amorphous InGaZnO4 of low density (5.53 g/cm³), Zn atom (neighbours O at 1.94, 1.99, 2.01 and 2.02 Å; nearest metal Zn at 2.92 Å; 2.48 Å from the defect) at interstitial H (charge 0; as H on metal; nearest metals Zn at 1.8 Å, Zn at 1.8 Å, Zn at 2.5 Å, Zn at 2.6 Å and Ga at 2.8 Å) / LAK on r2SCAN geometries (remark: a learned potential made the glass; the structure isn't a minimum in HSE06; this form is never the stable one in HSE06) / s-orbital spin population in the atom's PAW sphere -0.002 electrons / p-electron spin moment of the atom within its PAW sphere -0.002 electrons / n_d↑ − n_d↓ in the atom's PAW sphere 0.004 electrons